First-principles data

## ordered Ga$_{0.25}$Al$_{0.75}$As$_{0.25}$Sb$_{0.75}$ (space group R3m)
PBE results
volume: 28 Å³/atom

## InGa$_{5}$N$_{6}$ (space group R3)
PET-MAD-S 1.6+D3(BJ) (machine-learned potential) results
volume: 12 Å³/atom